Relaxed structures from a DFT study of interstitial Be at the Ga core of the 30° Shockley partial in GaAs (F-43m)

They can include metastable forms and reference structures, such as a clean host or a free molecule. Learned potentials proposed many of the starting structures, and made any amorphous part.

The defect in the dipole's cell (As288BeGa288, charge +2), relaxed in r2SCAN:
577
Lattice="21.4436 -19.6645 0.9696 20.3312 19.6645 -0.8532 0 0 16.0337" pbc="T T T"
As 12.495 9.404 -0.359
Ga 28.717 10.233 -0.288
As 17.193 6.133 -0.186
As 24.144 6.127 -0.159
Ga 19.511 6.943 -0.156
Ga 26.443 6.943 -0.214
As 19.487 9.395 -0.166
As 26.424 9.389 -0.213
Ga 14.829 10.21 -0.234
Ga 21.801 10.21 -0.161
As 14.858 12.672 -0.204
Ga 24.114 13.478 -0.152
Ga 17.258 3.683 -0.122
As 21.805 12.662 -0.124
Ga 17.191 13.483 -0.132
As 24.138 15.931 -0.076
Ga 22.018 0.402 0.041
As 17.256 15.94 -0.043
Ga 19.588 16.776 -0.019
As 12.969 -0.457 0.141
Ga 15.213 0.414 0.051
Ga 12.988 -2.917 0.287
Ga 26.849 -2.896 0.253
As 29.294 -6.945 0.408
As 31.668 -3.611 0.447
Ga 10.73 -6.303 0.469
Ga 31.627 -6.105 0.507
As 10.758 -3.896 0.475
As 8.391 -7.003 0.594
Ga 6.1 -2.9 0.719
Ga 34.029 -2.816 0.873
As 6.14 -0.427 0.859
Ga 3.903 0.443 0.966
As 41.228 -0.425 1.1
Ga 38.943 0.412 1.165
As 4.22 2.884 1.204
As 34.172 -0.371 1.285
Ga 6.582 3.684 1.268
As 6.637 6.142 1.37
Ga 34.515 3.768 1.527
As 34.534 6.201 1.543
Ga 8.982 6.923 1.558
Ga 11.329 10.24 1.622
As 11.427 2.808 1.682
As 32.214 3.001 1.704
As 13.688 6.129 1.721
Ga 29.895 7.03 1.702
As 29.888 9.458 1.697
As 9.582 -0.622 1.763
Ga 13.742 3.673 1.796
As 27.627 6.125 1.769
Ga 16.015 6.944 1.803
Ga 22.982 6.942 1.848
As 16 9.4 1.784
As 22.958 9.391 1.838
Ga 18.324 10.212 1.836
Ga 25.265 10.205 1.8
As 25.262 12.653 1.832
As 25.39 2.848 1.888
As 18.431 2.857 1.906
Ga 20.74 3.674 1.914
Ga 27.68 3.676 1.897
As 20.675 6.124 1.856
As 18.34 12.668 1.874
Ga 20.66 13.487 1.892
As 23.202 -0.426 2.048
As 30.06 -0.438 1.982
Ga 25.491 0.398 2.031
As 20.711 15.942 1.977
Ga 23.027 16.774 1.957
As 16.276 -0.415 2.112
Ga 11.766 0.395 2.074
Ga 18.572 0.409 2.067
As 18.736 -16.79 2.213
Ga 21.05 -15.956 2.177
As 21.04 -3.688 2.191
Ga 16.41 -2.867 2.216
Ga 23.35 -2.878 2.197
As 21.108 -13.502 2.252
Ga 16.512 -12.66 2.315
Ga 23.43 -12.686 2.262
As 16.506 -10.214 2.335
As 23.449 -10.23 2.29
Ga 18.817 -9.403 2.292
Ga 25.774 -9.423 2.335
As 18.79 -6.952 2.274
As 25.764 -6.965 2.31
Ga 21.102 -6.141 2.259
As 14.118 -3.703 2.306
As 28.045 -3.694 2.298
Ga 14.159 -6.154 2.352
Ga 28.09 -6.155 2.386
Ga 9.557 -3.01 2.407
Ga 30.367 -2.863 2.356
Ga 32.184 0.645 2.377
As 30.449 -10.264 2.487
Ga 11.88 -9.432 2.47
As 11.863 -6.993 2.495
As 32.798 -6.946 2.547
Ga 7.232 -6.197 2.614
As 7.251 -3.755 2.668
Ga 7.494 0.414 2.745
Ga 35.14 -6.16 2.76
As 35.201 -3.7 2.853
Ga 37.557 -2.893 2.941
As 2.834 -0.426 2.975
Ga 0.552 0.421 3.037
As 37.796 -0.438 3.149
Ga 35.52 0.367 3.25
As 7.796 2.826 3.26
As 35.628 2.856 3.472
Ga 10.17 3.583 3.609
As 10.163 6.069 3.595
Ga 33.386 7.006 3.568
Ga 31.089 3.864 3.713
As 31.056 6.272 3.684
Ga 12.492 6.926 3.7
As 12.495 9.401 3.653
Ga 28.73 10.238 3.723
As 28.862 2.847 3.848
As 14.925 2.854 3.843
As 17.187 6.125 3.823
As 24.155 6.126 3.844
Ga 26.457 6.944 3.791
As 19.487 9.394 3.841
As 26.433 9.395 3.787
Ga 14.826 10.215 3.777
Ga 21.802 10.213 3.847
As 14.849 12.679 3.808
As 21.919 2.853 3.923
Ga 17.25 3.672 3.89
Ga 24.218 3.676 3.898
Ga 19.506 6.94 3.854
As 21.816 12.668 3.882
Ga 17.181 13.485 3.882
Ga 24.129 13.489 3.854
As 24.182 15.946 3.929
Ga 22.049 0.403 4.044
Ga 28.901 0.365 3.994
As 17.238 15.941 3.977
Ga 19.566 16.774 3.996
As 19.76 -0.419 4.063
As 26.621 -0.432 4.058
Ga 15.055 0.41 4.086
As 22.186 -16.783 4.175
Ga 17.591 -15.957 4.235
Ga 24.516 -15.953 4.185
As 17.577 -3.689 4.217
As 24.525 -3.699 4.224
Ga 19.877 -2.87 4.186
As 12.732 -0.436 4.197
As 17.645 -13.501 4.301
As 24.585 -13.499 4.27
Ga 19.958 -12.68 4.265
Ga 26.917 -12.69 4.333
As 19.967 -10.225 4.293
Ga 22.285 -9.413 4.291
As 15.33 -6.96 4.34
As 22.265 -6.958 4.273
Ga 24.584 -6.153 4.299
Ga 17.634 -6.14 4.28
Ga 12.941 -2.883 4.299
Ga 26.837 -2.88 4.264
As 13.053 -10.23 4.44
As 26.95 -10.228 4.353
Ga 15.356 -9.405 4.352
As 29.297 -6.943 4.415
As 31.663 -3.598 4.419
Ga 29.284 -9.418 4.463
Ga 10.671 -6.137 4.487
Ga 31.628 -6.085 4.51
As 10.638 -3.66 4.499
As 8.382 -6.984 4.604
Ga 6.169 -2.901 4.721
As 6.415 -0.438 4.816
Ga 34.045 -2.851 4.857
Ga 4.09 0.416 4.938
Ga 32.254 0.653 4.871
As 41.156 -0.426 5.13
Ga 38.873 0.416 5.204
As 4.248 2.872 5.204
As 34.375 -0.431 5.271
Ga 6.597 3.675 5.262
As 6.647 6.136 5.367
Ga 34.522 3.764 5.49
As 34.541 6.2 5.545
As 32.239 2.977 5.645
Ga 8.987 6.924 5.56
Ga 11.327 10.248 5.629
As 11.385 2.785 5.714
As 13.676 6.112 5.735
Ga 29.896 7.02 5.708
As 29.889 9.451 5.712
Ga 13.722 3.649 5.814
Ga 27.654 3.694 5.814
As 27.615 6.144 5.788
Ga 16.007 6.934 5.812
Ga 22.985 6.939 5.849
As 15.997 9.393 5.79
As 22.958 9.388 5.844
Ga 18.323 10.207 5.843
Ga 25.265 10.199 5.804
As 25.257 12.646 5.844
As 30.244 -0.361 5.948
As 18.437 2.857 5.91
As 25.369 2.855 5.908
Ga 20.745 3.674 5.916
As 20.678 6.124 5.861
As 18.343 12.663 5.878
Ga 20.663 13.486 5.895
Ga 18.589 0.409 6.04
Ga 25.469 0.403 6.043
As 20.719 15.942 5.975
Ga 23.035 16.781 5.951
As 16.3 -0.421 6.059
As 23.186 -0.425 6.072
As 18.721 -16.786 6.225
Ga 21.039 -15.953 6.189
As 21.037 -3.688 6.206
Ga 16.411 -2.872 6.21
Ga 23.345 -2.876 6.206
As 21.105 -13.499 6.262
Ga 16.513 -12.658 6.319
Ga 23.425 -12.677 6.272
As 16.508 -10.212 6.348
As 23.451 -10.222 6.299
Ga 18.817 -9.401 6.303
Ga 25.778 -9.413 6.345
As 18.789 -6.951 6.288
As 25.774 -6.953 6.317
Ga 14.164 -6.158 6.346
Ga 21.1 -6.141 6.271
As 14.12 -3.708 6.284
As 28.072 -3.667 6.294
Ga 30.395 -2.798 6.33
Ga 11.625 0.384 6.271
Ga 11.877 -9.435 6.442
As 11.866 -6.998 6.436
Ga 28.101 -6.132 6.389
As 30.45 -10.263 6.493
As 32.791 -6.939 6.553
Ga 7.225 -6.208 6.634
Ga 9.524 -3.008 6.625
As 7.225 -3.771 6.715
Ga 35.131 -6.155 6.778
As 35.178 -3.693 6.88
As 2.871 -0.417 6.914
Ga 7.35 0.434 6.946
Ga 37.531 -2.881 6.959
Ga 0.584 0.422 6.992
As 37.709 -0.42 7.201
As 9.516 -0.615 7.255
Ga 35.422 0.449 7.322
As 7.758 2.853 7.289
As 35.608 2.904 7.483
Ga 10.148 3.602 7.631
As 10.154 6.081 7.606
Ga 33.376 7.007 7.563
Ga 31.072 3.751 7.659
As 31.071 6.195 7.671
Ga 12.487 6.931 7.709
As 12.493 9.407 7.66
Ga 28.719 10.233 7.727
As 14.948 2.852 7.85
As 28.809 2.889 7.815
As 17.194 6.133 7.83
Ga 26.443 6.951 7.795
As 19.488 9.394 7.85
As 26.423 9.396 7.8
Ga 14.829 10.212 7.783
As 14.856 12.674 7.812
Ga 28.979 0.446 7.892
As 21.904 2.851 7.936
Ga 17.26 3.683 7.894
Ga 24.199 3.678 7.901
As 24.144 6.127 7.855
Ga 19.512 6.943 7.86
Ga 21.802 10.209 7.854
As 21.805 12.662 7.892
Ga 17.189 13.484 7.884
Ga 24.114 13.477 7.863
As 24.138 15.931 7.94
As 26.691 -0.414 8.025
As 17.254 15.941 7.97
Ga 19.586 16.777 7.997
As 19.72 -0.417 8.08
Ga 15.213 0.414 8.069
Ga 22.018 0.4 8.057
As 22.192 -16.783 8.175
Ga 17.589 -15.952 8.249
Ga 24.523 -15.955 8.184
As 17.561 -3.685 8.229
As 24.537 -3.688 8.227
Ga 19.865 -2.867 8.196
As 12.969 -0.457 8.158
As 17.644 -13.497 8.31
As 24.588 -13.501 8.27
Ga 19.957 -12.678 8.275
Ga 26.923 -12.699 8.335
As 19.972 -10.224 8.301
Ga 22.288 -9.409 8.301
As 22.272 -6.955 8.28
Ga 17.622 -6.137 8.29
Ga 24.591 -6.144 8.304
Ga 12.988 -2.917 8.304
Ga 26.852 -2.864 8.252
As 13.031 -10.213 8.445
As 26.951 -10.234 8.359
Ga 15.342 -9.405 8.359
As 15.315 -6.956 8.352
As 29.293 -6.942 8.421
As 31.641 -3.592 8.421
Ga 29.283 -9.419 8.47
Ga 10.731 -6.302 8.487
Ga 31.621 -6.079 8.517
As 10.758 -3.895 8.493
As 8.392 -7.002 8.611
Ga 6.1 -2.898 8.736
Ga 33.998 -2.825 8.876
As 6.14 -0.426 8.876
Ga 3.902 0.443 8.983
As 41.224 -0.424 9.116
Ga 38.939 0.413 9.175
As 4.221 2.885 9.222
As 34.184 -0.376 9.291
Ga 6.583 3.685 9.285
As 6.637 6.143 9.387
Ga 34.503 3.764 9.515
As 34.533 6.199 9.547
Ga 8.982 6.926 9.575
Ga 11.327 10.25 9.639
As 11.428 2.808 9.699
As 32.193 3.022 9.677
As 13.689 6.13 9.737
Ga 29.899 7.011 9.673
As 29.891 9.445 9.707
As 9.582 -0.621 9.78
Ga 13.743 3.673 9.812
Ga 27.638 3.708 9.804
As 27.613 6.153 9.79
Ga 16.016 6.945 9.82
As 16.001 9.401 9.8
Ga 25.265 10.206 9.815
As 25.262 12.655 9.849
As 18.431 2.857 9.924
As 25.364 2.858 9.909
Ga 20.739 3.674 9.93
As 20.675 6.124 9.873
Ga 22.982 6.942 9.859
As 22.958 9.392 9.854
Ga 18.325 10.212 9.852
As 18.341 12.668 9.89
Ga 20.66 13.487 9.908
As 30.039 -0.414 9.95
Ga 25.505 0.407 10.008
As 20.711 15.942 9.993
Ga 23.027 16.774 9.973
As 16.275 -0.416 10.129
As 23.213 -0.422 10.06
Ga 11.766 0.395 10.091
Ga 18.57 0.409 10.083
As 18.728 -16.788 10.23
Ga 21.045 -15.955 10.196
As 21.044 -3.686 10.208
Ga 16.409 -2.868 10.233
Ga 23.354 -2.873 10.209
As 21.108 -13.501 10.269
Ga 16.509 -12.66 10.326
Ga 23.43 -12.685 10.279
As 23.451 -10.228 10.307
Ga 18.817 -9.402 10.307
As 18.791 -6.951 10.291
As 25.767 -6.959 10.325
Ga 21.103 -6.139 10.275
As 14.117 -3.704 10.323
As 28.048 -3.684 10.3
Ga 30.363 -2.835 10.341
Ga 32.167 0.667 10.253
As 16.506 -10.215 10.351
Ga 25.776 -9.419 10.351
Ga 14.158 -6.156 10.368
Ga 28.092 -6.145 10.396
Ga 9.557 -3.009 10.424
As 30.449 -10.26 10.503
Ga 11.878 -9.435 10.481
As 11.863 -6.996 10.512
As 32.793 -6.932 10.558
Ga 7.231 -6.195 10.628
As 7.251 -3.754 10.685
Ga 35.138 -6.158 10.775
Ga 7.494 0.414 10.762
As 35.194 -3.696 10.859
Ga 37.554 -2.896 10.954
As 2.833 -0.426 10.992
Ga 0.551 0.421 11.052
As 37.799 -0.441 11.164
Ga 35.524 0.356 11.261
As 7.797 2.826 11.277
As 35.61 2.847 11.473
Ga 10.17 3.584 11.625
As 10.164 6.07 11.611
Ga 33.385 6.996 11.567
Ga 31.034 3.875 11.656
As 31.049 6.279 11.685
Ga 12.492 6.927 11.716
As 12.495 9.403 11.667
Ga 28.73 10.237 11.727
As 28.806 2.893 11.8
As 17.188 6.125 11.84
Ga 26.45 6.957 11.801
As 26.43 9.404 11.81
Ga 14.827 10.216 11.793
As 14.849 12.68 11.823
Ga 28.876 0.43 11.925
As 14.926 2.853 11.86
As 21.914 2.854 11.945
Ga 17.251 3.672 11.908
Ga 24.208 3.682 11.909
As 24.151 6.131 11.863
Ga 19.507 6.94 11.87
As 19.488 9.394 11.858
Ga 21.803 10.212 11.863
As 21.816 12.667 11.899
Ga 17.182 13.484 11.898
Ga 24.129 13.488 11.871
As 24.182 15.946 11.946
As 17.238 15.94 11.991
Ga 19.567 16.773 12.011
As 19.761 -0.419 12.077
As 26.621 -0.422 12.06
Ga 15.055 0.41 12.103
Ga 22.049 0.405 12.05
As 22.186 -16.783 12.191
Ga 24.517 -15.952 12.202
As 17.578 -3.691 12.234
As 24.534 -3.692 12.239
Ga 19.877 -2.87 12.201
As 12.732 -0.436 12.214
Ga 17.586 -15.958 12.253
As 17.641 -13.503 12.315
As 24.586 -13.498 12.286
Ga 19.956 -12.681 12.282
As 19.967 -10.226 12.309
Ga 22.286 -9.411 12.308
As 22.268 -6.956 12.289
Ga 17.633 -6.142 12.296
Ga 24.589 -6.148 12.314
Ga 12.941 -2.883 12.316
Ga 26.849 -2.869 12.264
Ga 26.919 -12.688 12.35
As 26.952 -10.225 12.369
Ga 15.354 -9.409 12.366
As 15.329 -6.963 12.357
As 29.299 -6.935 12.428
As 31.663 -3.572 12.427
As 13.052 -10.238 12.454
Ga 29.286 -9.415 12.48
Ga 10.671 -6.138 12.502
Ga 31.628 -6.077 12.527
As 10.638 -3.661 12.516
As 8.383 -6.985 12.617
Ga 6.169 -2.901 12.738
Ga 32.329 0.615 12.728
As 6.416 -0.438 12.833
Ga 34.055 -2.863 12.875
Ga 4.091 0.416 12.954
As 41.156 -0.426 13.146
Ga 38.873 0.415 13.221
As 4.25 2.872 13.219
As 34.408 -0.444 13.306
Ga 6.598 3.675 13.278
As 6.648 6.136 13.383
Ga 34.583 3.738 13.528
As 34.52 6.178 13.559
Ga 8.988 6.924 13.576
Ga 11.329 10.245 13.643
As 11.385 2.784 13.73
As 32.185 3.004 13.651
Ga 29.88 7.035 13.693
As 29.886 9.461 13.725
Ga 13.722 3.648 13.83
Ga 27.649 3.702 13.792
As 13.676 6.112 13.75
As 27.61 6.148 13.806
Ga 16.007 6.934 13.828
As 15.997 9.393 13.806
Ga 25.264 10.201 13.826
As 30.217 -0.354 13.927
As 18.437 2.857 13.93
As 25.369 2.862 13.928
Ga 20.744 3.674 13.937
As 20.677 6.124 13.88
Ga 22.984 6.941 13.867
As 22.957 9.39 13.863
Ga 18.323 10.206 13.859
As 25.257 12.648 13.864
As 18.344 12.663 13.895
Ga 20.663 13.486 13.911
Ga 25.454 0.414 14.03
As 20.719 15.941 13.991
Ga 23.035 16.78 13.967
As 16.301 -0.421 14.076
As 23.179 -0.426 14.084
Ga 18.59 0.409 14.055
As 18.72 -16.787 14.239
Ga 21.041 -15.952 14.205
As 21.038 -3.69 14.222
Ga 16.411 -2.872 14.226
Ga 23.347 -2.878 14.22
As 21.105 -13.498 14.278
Ga 16.507 -12.674 14.335
Ga 23.427 -12.675 14.289
As 23.454 -10.219 14.315
Ga 18.813 -9.409 14.319
As 18.786 -6.956 14.305
As 25.781 -6.944 14.334
Ga 21.099 -6.144 14.287
As 14.12 -3.708 14.301
As 28.081 -3.649 14.313
Ga 11.625 0.384 14.288
As 16.5 -10.224 14.364
Ga 25.782 -9.408 14.362
Ga 14.164 -6.159 14.361
Ga 28.113 -6.13 14.407
Ga 30.441 -2.894 14.407
As 30.451 -10.263 14.509
Ga 11.88 -9.436 14.454
As 11.866 -6.999 14.452
As 32.793 -6.939 14.567
Ga 7.226 -6.21 14.649
Ga 9.523 -3.008 14.641
Be 30.602 1.717 14.595
As 7.225 -3.772 14.731
Ga 35.135 -6.158 14.796
As 35.183 -3.695 14.901
As 2.872 -0.418 14.93
Ga 37.538 -2.885 14.977
Ga 0.585 0.421 15.009
Ga 7.35 0.434 14.963
As 37.716 -0.424 15.222
As 9.516 -0.615 15.271
As 7.758 2.852 15.305
Ga 35.433 0.437 15.372
As 35.616 2.89 15.529
Ga 10.148 3.601 15.647
As 10.154 6.08 15.623
Ga 33.402 7.018 15.59
As 31.061 6.291 15.691
Ga 12.488 6.929 15.725
As 28.864 2.841 15.793
Ga 31.125 3.899 15.805
As 14.947 2.852 15.867
Ga 24.206 3.681 15.926
As 26.609 -0.445 16.042
Ga 28.889 0.317 16.028
As 21.911 2.852 15.956
As 19.721 -0.416 16.096
As 22.195 -16.784 16.19
Ga 24.525 -15.956 16.199
As 17.562 -3.684 16.244
As 24.53 -3.696 16.245
Ga 19.865 -2.867 16.211
Ga 17.602 -15.951 16.266
As 17.641 -13.499 16.328
As 24.589 -13.501 16.286
Ga 19.957 -12.679 16.292
As 19.97 -10.226 16.318
Ga 22.287 -9.412 16.317
As 22.269 -6.958 16.297
Ga 24.589 -6.152 16.323
Ga 17.623 -6.137 16.306
Ga 26.924 -12.7 16.351
As 26.951 -10.234 16.376
Ga 15.347 -9.402 16.377
As 15.316 -6.954 16.368
As 13.034 -10.206 16.462
Ga 29.284 -9.424 16.487
